First-principles data

HSE06 hybrid DFT run on CdGa2O4 [Fd-3m], on the lattice of ZnGa2O4 finished: lowest zone-center optical phonon frequency (negative if imaginary) = 138.3 cm⁻¹
DFT (PBEsol) run on ordered Ga0.8Al0.2P0.2As0.8 [#160], -1.5% (0001) biaxial strain finished: lowest zone-center optical phonon frequency (negative if imaginary) = 44.48 cm⁻¹
r2SCAN meta-GGA run on CdHgS2 [C2], -1.2% biaxial strain in the (010) plane finished: lowest zone-center optical phonon frequency (negative if imaginary) = 32.65 cm⁻¹
HSE06 hybrid DFT run on Ga2SbS4 [#87], biaxially strained by +2.4% in the (001) plane, cell otherwise fixed finished: lowest zone-center optical phonon frequency (negative if imaginary) = -56.90 cm⁻¹
rVV10 run on Hf3Zr2S6Se4 [P3m1], at 1 GPa finished: lowest zone-center optical phonon frequency (negative if imaginary) = 15.23 cm⁻¹
HSE06 hybrid DFT run on PtB [#139] finished: lowest zone-center optical phonon frequency (negative if imaginary) = 118.1 cm⁻¹
PET-OMAD-S (machine-learned potential) run on CsMgAs [#129] finished: lowest zone-center optical phonon frequency (negative if imaginary) = 57.17 cm⁻¹
r2SCAN meta-GGA run on ordered FrCs0.5K1.5Cl3 [#12], using the Fr2CsK3Br6 cell parameters finished: lowest zone-center optical phonon frequency (negative if imaginary) = 30.14 cm⁻¹, mean electronic dielectric constant ε_∞ = 2.201, directionally averaged long-wavelength refractive index = 1.484
MACE-MPA-0 (machine-learned potential) run on Sc6CoNi3Zn2 [#107], -0.8% (001) biaxial strain finished: lowest zone-center optical phonon frequency (negative if imaginary) = 73.77 cm⁻¹
PET-OMat-S+D3(BJ) (machine-learned potential) run on GeH3Cl [#36] finished: lowest zone-center optical phonon frequency (negative if imaginary) = 48.98 cm⁻¹
PET-OMat-S (machine-learned potential) run on MgZrPdCu [#216] finished: lowest zone-center optical phonon frequency (negative if imaginary) = 84.44 cm⁻¹
r2SCAN meta-GGA run on MgMnNi4Au2N2 [#139], -2% (100) biaxial strain (remark: not the ground state) finished: lowest zone-center optical phonon frequency (negative if imaginary) = 72.12 cm⁻¹